Computed values

DFT-LDA run on Mn3Pt2Re3 [P-6m2, hexagonal] (remark: doubtful) finished: density of states within about 0.2 eV of the Fermi level = 0.408 states/eV per atom
RPBE run on NiCuAl [F-43m], on the lattice of PtCuAl finished: density of states within about 0.2 eV of the Fermi level = 0.638 states/eV per atom, mean Fermi velocity = 6.280 10⁵ m/s, largest spin moment on one atom = 0.000 μB
DFT-LDA run on CaAl2 [I4/mmm] finished: density of states within about 0.2 eV of the Fermi level = 0.458 states/eV per atom
vdW-DF-cx run on WMo [Cmme], at 12 GPa finished: density of states within about 0.2 eV of the Fermi level = 0.549 states/eV per atom, mean Fermi velocity = 7.598 10⁵ m/s
r2SCAN meta-GGA run on Al2Ba3Si2 [Immm, orthorhombic], biaxial ε_∥ = -1%, (001) plane finished: density of states within about 0.2 eV of the Fermi level = 0.427 states/eV per atom, energy relative to the unstrained cell = 1.814 meV/atom, mean in-plane stress, positive in tension = -0.828 GPa
DFT (PBEsol) run on NiRu [C2/m, monoclinic] finished: density of states within about 0.2 eV of the Fermi level = 1.185 states/eV per atom, mean Fermi velocity = 3.257 10⁵ m/s, Drude plasma energy (mean over directions) = 5.995 eV, resistivity times mean free path, ρλ (mean over directions) = 5.621 10⁻¹⁶ Ω m²
DFT (PBE) run on CeCo2LaSi2 [P4mm, tetragonal], biaxial ε_∥ = +1%, (001) plane (remark: doubtful) finished: density of states within about 0.2 eV of the Fermi level = 1.336 states/eV per atom, spin polarisation near the Fermi level = 72.56 %
r2SCAN+rVV10 run on CuO3Sn [R32, rhombohedral] finished: density of states within about 0.2 eV of the Fermi level = 0.500 states/eV per atom, spin polarisation near the Fermi level = -100 %, largest spin moment on one atom = 0.653 μB